Calculated properties

We ran DFT-PBE on the SiGe(112̄0) surface (P3̄m1, trigonal) (9.9 Å thick hydrogen-passivated film) and found that its surface energy relative to the bulk and H2 molecules is 0.224 J/m².
When the diamond-cubic germanium(311) surface (Fd3̄m, cubic) (8.7 Å thick hydrogen-passivated film) is calculated with DFT-PBEsol, the surface energy relative to the bulk and H2 molecules is 0.515 J/m².
We ran DFT-PBE on the 2H-silicon carbide(112̄0) surface (9.3 Å thick hydrogen-passivated film) and found that its surface energy relative to the bulk and H2 molecules is -0.036 J/m².